{"compound": "SrGa2", "space_group": "P6/mmm", "method": "r²SCAN", "lattice parameter along the a axis [Å]": 4.305, "cell length c [Å]": 4.804, "expt.": "a = 4.345 Å (AlB2 type)"}
{"compound": "ordered In0.5Ga1.5O3", "space_group": "Cm", "method": "PBE", "lattice parameter along the a axis [Å]": 12.80, "b lattice parameter [Å]": 3.177, "cell length c [Å]": 6.010}
{"compound": "MgCdZn2O4", "space_group": "Pm", "system": "Cu replacing Zn (Cu_Zn) (site 1 of 2), dopant: Cu, 25%", "method": "PBE", "lattice parameter along the a axis [Å]": 5.415, "b lattice parameter [Å]": 3.355, "cell length c [Å]": 5.888, "average nearest-neighbor distance at the 4-coordinate dopant site [Å]": 2.042, "lattice volume change on a per-atom basis [%]": -0.347}
{"compound": "ordered Zr0.5Ti0.5Si2", "space_group": "Amm2", "method": "r²SCAN", "lattice parameter along the a axis [Å]": 3.612, "b lattice parameter [Å]": 3.604, "cell length c [Å]": 14.27}
{"compound": "SrTiO3", "space_group": "P4/mmm", "system": "N replacing O (N_O) (site 2 of 2), biaxial ε_∥ = +1% on (001), doping level 1/18", "method": "PBEsol", "lattice parameter along the a axis [Å]": 3.935, "cell length c [Å]": 3.896, "average nearest-neighbor distance at the 2-coordinate dopant site [Å]": 1.945, "lattice volume change on a per-atom basis [%]": 0.583}
{"compound": "ordered Ga0.5Al0.5N", "space_group": "P3m1", "method": "PBE", "lattice parameter along the a axis [Å]": 3.171, "cell length c [Å]": 5.143}
{"compound": "AlB2", "space_group": "P6/mmm", "system": "Zn replacing Al (Zn_Al), 1-in-18 replacement", "method": "PBEsol", "lattice parameter along the a axis [Å]": 3.002, "cell length c [Å]": 3.258, "average nearest-neighbor distance at the 12-coordinate dopant site [Å]": 2.398, "lattice volume change on a per-atom basis [%]": 0.093}
{"compound": "La2PbS4", "space_group": "I-42d", "system": "Au replacing Pb (Au_Pb), 1-in-4 replacement", "method": "PBE", "lattice parameter along the a axis [Å]": 8.840, "cell length c [Å]": 8.867, "average nearest-neighbor distance at the 8-coordinate dopant site [Å]": 3.063, "lattice volume change on a per-atom basis [%]": 1.085}